DFT results

PtPdNi2 (Cm), no spin
functional: DFT (LDA)
atomic volume: 12 Å^3/atom

ordered HfVSi1.5Ge0.5 (#6)
functional: DFT-PBEsol
atomic volume: 15 Å^3/atom

ordered Li0.5Na0.5Cl0.5Br0.5 (#160), (0001) biaxial strain, ε = +3%
functional: DFT-PBE
atomic volume: 23 Å^3/atom

Al2RhRu3Ti2 (#123), (001) biaxial strain, ε = -1%
functional: PET-OMAD-S (machine-learned potential)
atomic volume: 14 Å^3/atom